Computed values

We ran r2SCAN+rVV10 on the band of the Hf-O stretch of O bonded to Hf and Si (mixed with the Hf-O stretch of OH bonded to Hf; one mode per cell) at the reacting site after the step Hf-O-H* + SiH(NMe2)3 → Hf-O-SiH(NMe2)2* + HNMe2 (earlier: HfCl4 binds at O-H and loses Cl as HCl, then H2O replaces the grafted group's Cl with OH, releasing HCl (three times)) on hydroxylated (101) face of α-cristobalite SiO₂ with 4.9 OH nm⁻² present as single silanols (1.6 nm² cell) (remark: such values missed their lab check in r2SCAN+rVV10; the product may have lower forms; less sure, as it couples to atoms that were held) and found that its harmonic frequency is 562 cm⁻¹ and its harmonic band position after H → D exchange is 539 cm⁻¹.